Calculated properties

With DFT (r2SCAN), we obtain for Ti₄Al₂CO in P-3m1 a London penetration depth without defects in r2SCAN, with any correction for spin-orbit coupling of 82 nm, a coherence length without defects in r2SCAN, with any correction for spin-orbit coupling of 1551 nm, a product of λ and the phonons' mean square energy in r2SCAN, with any correction for spin-orbit coupling of 414 meV² and a logarithmic mean energy of the phonons that couple in r2SCAN, with any correction for spin-orbit coupling of 27.6 meV.
With DFT (r2SCAN), we obtain for Ti2NbC2 in C2/c a London penetration depth without defects in r2SCAN, with any correction for spin-orbit coupling of 61 nm, a coherence length without defects in r2SCAN, with any correction for spin-orbit coupling of 670 nm, a product of λ and the phonons' mean square energy in r2SCAN, with any correction for spin-orbit coupling of 891 meV² and a logarithmic mean energy of the phonons that couple in r2SCAN, with any correction for spin-orbit coupling of 36.1 meV.
Calculations on Zr₅Ni₄P₄ in I4/m with DFT (r2SCAN) yield a London penetration depth without defects in r2SCAN, with any correction for spin-orbit coupling of 80 nm, a coherence length without defects of 2476 nm, a product of λ and the phonons' mean square energy in r2SCAN, with any correction for spin-orbit coupling of 238 meV² and a logarithmic mean energy of the phonons that couple in r2SCAN, with any correction for spin-orbit coupling of 22.9 meV.
Calculations on aluminum diboride (AlB₂) in I4₁/amd with DFT (r2SCAN) yield a London penetration depth without defects in r2SCAN, with any correction for spin-orbit coupling of 30 nm, a coherence length without defects in r2SCAN, with any correction for spin-orbit coupling of 1493 nm, a product of λ and the phonons' mean square energy in r2SCAN, with any correction for spin-orbit coupling of 1614 meV² and a logarithmic mean energy of the phonons that couple of 51.9 meV.
With DFT (r2SCAN), we obtain for Ti₄VC₅ in C2/m a London penetration depth without defects in r2SCAN, with any correction for spin-orbit coupling of 58 nm, a coherence length without defects in r2SCAN, with any correction for spin-orbit coupling of 701 nm, a product of λ and the phonons' mean square energy in r2SCAN, with any correction for spin-orbit coupling of 1044 meV² and a logarithmic mean energy of the phonons that couple of 40.2 meV.
With DFT (r2SCAN), we obtain for LaY₂Al₉ in R-3m a London penetration depth without defects in r2SCAN, with any correction for spin-orbit coupling of 65 nm, a coherence length without defects in r2SCAN, with any correction for spin-orbit coupling of 4506 nm, a product of λ and the phonons' mean square energy in r2SCAN, with any correction for spin-orbit coupling of 203 meV² and a logarithmic mean energy of the phonons that couple in r2SCAN, with any correction for spin-orbit coupling of 18.2 meV.